{"formula": "one H2O molecule on free-standing monolayer h-BN with a ten-atom hole (two fused rings) whose 8 rim atoms each carry one H", "case": "the relaxed defect's two sides differ, and one is called the upper", "xc": "HSE06-D3(BJ) on r2SCAN+rVV10 geometries", "remark": "r2SCAN+rVV10 missed its lab check on the few such cases measured; the molecule can also react with the sheet; partly strain, at r2SCAN+rVV10's lattice constant", "barrier to pass through the sheet from its physisorption well on the upper side [eV]": 0.126}